Computed values

Ti6Ga2C (space group P4/mmm), -1% uniaxial strain along [001]; HSE06 hybrid DFT; N(E) within ~0.2 eV of E_F: 0.637 states/eV per atom; E_strained − E_unstrained: 0.812 meV per atom; uniaxial stress σ (positive in tension): -1.687 GPa
Cu2InGaSe2Te2 (space group C2), -3% biaxial strain in the (001) plane; PET-OMAD-S (machine-learned potential) (remark: without LO-TO splitting); ω_max(Γ): 230 cm⁻¹
RuNi2Cu (space group P-6m2, hexagonal), +1% biaxial strain in the (11-20) plane, other dimensions held; HSE03; N(E) within ~0.2 eV of E_F: 0.698 states/eV per atom; average electron speed at the Fermi level: 4.797 10⁵ m/s; E_strained − E_unstrained: 3.324 meV per atom; half-trace of the in-plane stress tensor (compression negative): 4.379 GPa
ScMnCuPt (space group F-43m); rMS-RPBEl; formation energy: -0.57 eV atom⁻¹
BaCd3Se4 (space group P63/mmc, hexagonal); GGA-PBEsol (remark: doubtful); hole effective mass (harmonic mean over directions): 0.477 m0
LiSnAs (space group R-3m, rhombohedral); HSE06 hybrid DFT (remark: doubtful: it includes the strain energy of another functional's geometry); formation energy: -0.40 eV atom⁻¹
Al3Bi2SbO6 (space group C2/m, monoclinic); MACE-MPA-0 (machine-learned potential); volume: 13.7 Å3/atom
In5Ga3Sb8 (space group R3m, rhombohedral); GGA-PBEsol; formation energy: -0.07 eV atom⁻¹
Mg2Ge4Te3Se3 (space group Cm, monoclinic); r2SCAN meta-GGA; electron band mass: 0.27 m0
FrPdH2 (space group Cmcm, orthorhombic); r2SCAN meta-GGA; N(E) within ~0.4 eV of E_F: 0.121 states/eV per atom
Sc2BiSe (space group R-3m, rhombohedral); MS-B86bl; volume: 23.8 Å3/atom
BaMnSn (space group P4/nmm); PET-OMat-S (machine-learned potential); formation energy: -0.25 eV atom⁻¹
MgScTiCSn (space group Pmmm, orthorhombic); DFT-LDA (remark: doubtful: it includes the strain energy of another functional's geometry); ΔH_mix relative to MgSc2CSn (P4/mmm) and MgTi2CSn (P4/mmm): 17.70 meV per atom
BaAu2SnO2Se2 (space group C2, monoclinic); GGA-PBEsol; volume: 25.1 Å3/atom
GdTeSe2O (space group P4/nmm, tetragonal), +2.4% shear strain between [100] and [001]; GGA-PBEsol; net magnetic moment μ: 1.40 Bohr magnetons per atom
In2BiSbS4 (space group P2/m, monoclinic); r2SCAN+SOC; volume: 24.4 Å3/atom
Ga3AlP2As2 (space group Fmm2, orthorhombic); r2SCAN meta-GGA; cell parameter a: 7.865 Å; lattice parameter b: 7.867 Å; lattice constant c: 11.13 Å; volumetric mass density: 4.320 g/cm^3; mean nearest-neighbour distance: 2.395 Å
Ge2SSe2Te (space group P3m1, trigonal); HSE06 hybrid DFT; N(E) within ~0.2 eV of E_F: 0.359 states/eV per atom
CaSbN (space group P21/m, monoclinic); r2SCAN+D3(BJ)-ATM; volume: 20.4 Å3/atom
Zr2TaNbO8F2 (space group P2); HSE06 hybrid DFT; volume: 13.2 Å3/atom
NiCoGe2Si2 (space group R3m, rhombohedral); SevenNet-l3i5 (machine-learned potential); elastic constant C44: 26.50 GPa; polycrystalline Poisson's ratio ν (Hill average): 0.406; speed of sound (longitudinal, polycrystalline): 5.257 km s⁻¹; polycrystalline shear wave velocity: 2.088 km s⁻¹; θ_D from elastic constants: 292.0 K
Nb3B4 (space group Immm, orthorhombic), -1.6% biaxial strain in the (100) plane; r2SCAN meta-GGA; softest optical mode frequency at q = 0 (negative if unstable): 199.5 cm⁻¹
HfZrC (space group Pmn21); GGA-PBEsol; volume: 16.4 Å3/atom
Mg2Zn2STe3 (space group Pmm2, orthorhombic); r2SCAN+D4+SOC; computed energy gap: 1.57 eV